Computed values

* cubic Mn2Rh6B (space group Fm-3m, cubic), neutral vacancy on the B sublattice, 36-atom cell, chemical potentials of the pure elements: SevenNet-l3i5 (machine-learned potential) defect formation energy 2.41 eV